Computed values

Task: estimate the DFT (r2SCAN) result for Mg on Ga's site next to O on As's site in zinc-blende GaAs [F-43m] (charge 0, Cs symmetry, local vibrational mode: the highest of 4, shared by the defect's Mg and O).
Answer: isotope shift of the harmonic wavenumber (¹⁸O in place of ¹⁶O at the defect's O) -21.0 cm-1 and isotope shift of the harmonic wavenumber (²⁶Mg in place of ²⁴Mg at the defect's Mg) -3.5 cm-1